Compound & Symmetry & Case & Theory & Remark & Heat of formation [eV per atom] \\
\hline
In₃O₆Sc & R3̄ & R-3 order with 12% unlike pairs & SCAN & doubtful: it includes the strain energy of another functional's geometry & -2.4 \\
MgO₃Zn₂ & C222 & - & SevenNet-0 (machine-learned potential) & - & -1.9 \\
GeHf₂O₈Zr & Pmm2 & - & DFT-PBE & - & -2.9 \\
CZn₂ & Pnnm & - & DFT-PBEsol & - & 0.6 \\
HfO₆Sr₂Zr & Pmm2 & - & MACE-MPA-0 (machine-learned potential) & - & -3.4 \\
HgMg₂Te₄Zn & Cm & - & PET-OMat-S (machine-learned potential) & - & -0.6 \\
ordered Sc₀.₇₅Al₀.₂₅N & Pm3̄m & - & RPBE & - & -1.4 \\
AsEu₂Fe₄P₃ & Amm2 & - & PBE+U & - & -0.8 \\